First-principles data

C40 CrSi2, -2.25% biaxial strain parallel to (0001) / GGA-PBEsol / minimum optical phonon frequency ω_min at the Γ point (imaginary modes negative) 209.9 cm⁻¹
CdZnSeTe [R3m] / Stillinger-Weber (force field) / minimum optical phonon frequency ω_min at the Γ point (imaginary modes negative) 69.00 cm⁻¹
In2SeS [P-6m2] / PBE+D3(BJ) / minimum optical phonon frequency ω_min at the Γ point (imaginary modes negative) 21.38 cm⁻¹
PdNiAu2Sn4 [P-3m1] / MACE-MPA-0 (machine-learned potential) / minimum optical phonon frequency ω_min at the Γ point (imaginary modes negative) 50.49 cm⁻¹